DFT results

[DFT (r2SCAN)] Nb at the Ru(0001)/TiN(111) coincidence interface with Ti-terminated TiN, one solute atom per 1.01 nm², matched at 16:13 surface cells, rotated by 13.9°, TiN strained by 0.3% and 0.3% (remark: not checked against measurements; an idealized interface, with no sites tried inside the TiN; the conductor would break within itself first): free-surface segregation energy from a substitutional site in bulk Ru (negative if bound) (solute on the Ru fracture surface) = -0.58 eV